C₆Cl₆ (#14) by HSE06+D3(BJ) => calculated bandgap 4.53 eV
β-Nb₂C (#162) by HSE06 => calculated bandgap 0.00 eV [measured: NbC0.5 (alloy, orthorhombic): band gap = 0 eV (a metal, no gap)]